First-principles data

Compound & Space group & Case & Method & Greatest distance moved by any host atom [Å] \\
\hline
tetragonal ordered Hf$_{0.8}$Ti$_{0.2}$N & I4/mmm, no. 139 & neutral oxygen at an interstitial site (O$_{\mathrm{i}}$), 50-atom supercell & DFT (PBEsol) & 0.460 \\
orthorhombic GaIn$_{2}$P$_{2}$As & Imm2, no. 44 & neutral arsenic interstitial (As$_{\mathrm{i}}$), 30-atom supercell & DFT (LDA) & 1.308 \\